First-principles data

## SnSiO4 [Cmmm], at 8 GPa
GW (G0W0 from PBE) results
calculated Eg (direct): 4.260 eV

## Cd4AsPCl2 [P1]
HSEsol results
calculated band gap Eg: 1.04 eV

## 1T-SnSe2 [P-3m1], uniaxially strained by +1.5% along [1-100], zero transverse strain
PBE+D3(BJ) results
wavenumber of the lowest-lying optical phonon at the Brillouin zone centre (negative if imaginary): 122.8 1/cm

## La3Ag3Si2Ge [P-6], -1% (0001) biaxial strain
PBEsol results
volume per atom: 21.8 Å3/atom

## GeS, freestanding sheet, under an in-plane biaxial strain of +0.75%
HSE06@PBE results
calculated Eg (direct): 2.700 eV

## Cu3Au-type NiPt3
PBEsol results
N(E) within ~0.2 eV of EF: 1.585 states/eV per atom
mean Fermi speed: 3.148 10⁵ m/s
spin polarization near the Fermi level: -39.91 %
Voigt–Reuss–Hill shear modulus: 97.65 GPa
Hill Young's modulus EH: 261.6 GPa
elastic tensor component C11: 366.8 GPa

## V2WMoTe8 [Pmm2], +1.5% (010) biaxial strain, out-of-plane dimension fixed
rev-vdW-DF2 results
average nearest-neighbor distance: 2.708 Å
minimum distance from Te to its nearest neighbors: 2.695 Å
longest Te bond length in the first coordination shell: 2.755 Å

## Pb2ZrTiO6 [Pmm2], +1.6% biaxial strain in the (001) plane
WC results
remark: doubtful
average electron effective mass: 0.99 m₀

## MgCdSn2O6 [R3]
PBE results
Debye temperature from elastic wave velocities: 432.1 K

## RuNiSi [F-43m]
SevenNet-l3i5 (machine-learned potential) results
formation enthalpy: -0.01 eV atom⁻¹

## Be2NiCo [Fm-3m]
PBEsol results
formation enthalpy: -0.44 eV atom⁻¹

## Si2CGe [P3m1], 8 GPa
LDA results
volume per atom: 13.8 Å3/atom